Simulation summary

formula; symmetry; method; result
Cs5Hg6Sn5F29; P2/m; HSE; calculated direct gap E_g^dir 3.58 eV
LiIn2; F-43m; r²SCAN; net spin moment 0.00 μB per atom